DFT results

tetragonal Ta8V in I4/mmm, Hf(Ta) (14-fold site), 1 in every 24 substituted by r²SCAN => density of states within about 0.4 eV of the Fermi level 1.369 states/eV per atom
cubic SSe3Y4 in Pm-3m by LAK (remark: doubtful: the average over energy may be far from the value at the Fermi level itself, and can even change the other way) => density of states within about 0.4 eV of the Fermi level 0.486 states/eV per atom
tetragonal PdPt4Ti5 in P4/mmm, (110) surface plane, thickness t = 5.9 Å by r²SCAN => surface energy 2.12 J/m2
monoclinic AuSbSe3Sr in P21/m, V(Au)^0, 24-atom supercell, referenced to the pure elements by GGA-PBEsol => formation energy 0.48 eV
Ga3Al3As5Sb in Pm, Be substituting for Al (site 1 of 3), 1 in 12 by DFT-LDA => calculated widest gap near the Fermi level 0.264 eV, calculated gap between filled and empty levels 0.000 eV
monoclinic MoNb11 in C2/m, V(Nb)^0 (site 5 of 5), 36-atom supercell by HSE03 => density of states within about 0.4 eV of the Fermi level 1.127 states/eV per atom
trigonal Al3As2In3P4 in P3m1, V(P)^0 (site 3 of 4), 36-atom supercell by DD-PBE0 => largest spin moment on one atom 0.073 μB
Y4PtIn3 in P4/mmm, Au substituting for Pt, 1 in 4 by PET-MAD-S 1.6 (machine-learned potential) => substitution energy 0.81 eV
MnNiS4, P(S) (next to 1 Mn and 2 Ni) in a sheet, 1 in every 24 substituted by GGA-PBEsol => substitution energy 0.83 eV
monoclinic AuPt4Sn in P21/m by DFT-LDA => density of states within about 0.4 eV of the Fermi level 0.566 states/eV per atom
ErAg2In in Fm-3m by GGA-PBEsol => net magnetic moment 0.65 μB/atom
monoclinic GeIr7NiSn3 in Cm by SevenNet-l3i5 (machine-learned potential) => bulk modulus 204 GPa